Simulation summary

transition-state theory on rev-vdW-DF2//r²SCAN+rVV10 gives HfCl4 adsorbed on a full inhibitor layer of butylphosphonic acid (bound by BuPO3H2 + OH* → PC4H10O3* + H2O; 5.4 per nm²), less one molecule per cell, on amorphous Al2O3 with 7.2 OH per 100 Å² of surface (A = 1.11 nm², P = 10 Pa) (remark: not checked against measurements; it binds more strongly between the inhibitors; one patch of a glass that a learned potential made; rates may be too high at low temperature; the reference layer relaxed to a lower form; the slab has a lower form; with estimated vibrations) a log10 of the fractional coverage of physisorbed or chemisorbed intact molecules in equilibrium with the gas at 250 °C, not counting reactions of -6.9.
transition-state theory on ωB97M-V//r²SCAN+rVV10 gives 1-hexene adsorbed on methylated amorphous SiO2 with 2.8 Si-CH3/nm² and 1.4 OH/nm² (model of SiOCH) (A = 1.45 nm², P = 10 Pa) (remark: not checked against measurements; one patch of a glass that a learned potential made; the slab may have a lower form) a log10 of the fractional coverage of physisorbed or chemisorbed intact molecules in equilibrium with the gas at 250 °C, not counting reactions of -7.0.
transition-state theory on HSE06-D3(BJ)//r²SCAN+rVV10 gives bis(acetylacetonato)dicarbonylruthenium adsorbed on (0001) surface of β-Si3N4 with 6.0 OH and 6.0 NH groups per square nanometre (A = 1.50 nm², P = 10 Pa) (remark: not checked against measurements; the slab has a lower form) a log10 of the fractional coverage of physisorbed or chemisorbed intact molecules in equilibrium with the gas at 250 °C, not counting reactions of -7.4.
transition-state theory on r²SCAN+rVV10 predicts that tricarbonyl(trimethylenemethane)ruthenium adsorbed on a full inhibitor layer of benzenethiol (bound by PhSH → C6H5* + S* + ½ H2; 1.9 per nm²), less one molecule per cell, on clean (0001) facet of Ru (A = 1.57 nm², P = 10 Pa) (remark: not checked against measurements; with estimated vibrations) has a log10 of the fractional coverage of physisorbed or chemisorbed intact molecules in equilibrium with the gas at 250 °C, not counting reactions of 0.0.
transition-state theory on optB88-vdW//r²SCAN+rVV10 gives dicarbonyl(methylcyclopentadienyl)(nitrosyl)molybdenum adsorbed on a full inhibitor layer of acetylacetone (enol) (bound by Hacac → C5H7O2* + ½ H2; 2.7 per nm²) on bare W(110) (1.48 nm² cell, gas at 10 Pa) (remark: not checked against measurements; with estimated vibrations) a log10 of the fractional coverage of physisorbed or chemisorbed intact molecules in equilibrium with the gas at 250 °C, not counting reactions of -8.1.
transition-state theory on optB88-vdW//r²SCAN+rVV10 predicts that bis(cyclopentadienyl)dihydridomolybdenum adsorbed on a full inhibitor layer of aniline (bound by aniline → C6H6N* + ½ H2; 4.5 per nm²) on clean TiN(100) (A = 1.78 nm², P = 10 Pa) (remark: not checked against measurements; its electronic state is in doubt; with estimated vibrations) has a log10 of the fractional coverage of physisorbed or chemisorbed intact molecules in equilibrium with the gas at 250 °C, not counting reactions of -7.7.
transition-state theory on optB88-vdW//r²SCAN+rVV10 gives Mo(CO)6 adsorbed on a full inhibitor layer of butanal (bound by butanal → C4H7O* + ½ H2; 5.9 per nm²), less one molecule per cell, on bare Mo(110) (1.54 nm² cell, gas at 10 Pa) (remark: not checked against measurements; with estimated vibrations) a log10 of the fractional coverage of physisorbed or chemisorbed intact molecules in equilibrium with the gas at 250 °C, not counting reactions of -8.0.
transition-state theory on HSE06-D3(BJ)//r²SCAN+rVV10 gives bis(ethylcyclopentadienyl)ruthenium adsorbed on a full inhibitor layer of butanethiol (bound by BuSH + OH* → C4H9S* + H2O; 2.7 per nm²) on amorphous TiO2 with 4.1 OH per 100 Å² of surface (A = 1.46 nm², P = 10 Pa) (remark: not checked against measurements; one patch of a glass that a learned potential made; with estimated vibrations) a log10 of the fractional coverage of physisorbed or chemisorbed intact molecules in equilibrium with the gas at 250 °C, not counting reactions of -6.2.
transition-state theory on ωB97M-V//r²SCAN+rVV10 predicts that (cyclopentadienyl)tris(dimethylamido)hafnium adsorbed on a full inhibitor layer of trimethoxy(propyl)silane (bound by Si(nPr)(OMe)3 + H* → SiC5H13O2* + CH4O; 2.5 per nm²) on amorphous HfO2 with 6.7 OH per 100 Å² of surface (A = 1.19 nm², P = 10 Pa) (remark: not checked against measurements; one patch of a glass that a learned potential made; with estimated vibrations) has a log10 of the fractional coverage of physisorbed or chemisorbed intact molecules in equilibrium with the gas at 250 °C, not counting reactions of -8.2.
transition-state theory on optB88-vdW//r²SCAN+rVV10 gives RuO4 adsorbed on a full inhibitor layer of hexanethiol (bound by HexSH → C6H13S* + ½ H2; 6.1 per nm²) on clean (111) facet of Cu (A = 1.48 nm², P = 10 Pa) (remark: not checked against measurements; the adsorbed precursor has a lower state, perhaps behind a barrier; with estimated vibrations) a log10 of the fractional coverage of physisorbed or chemisorbed intact molecules in equilibrium with the gas at 250 °C, not counting reactions of -4.7.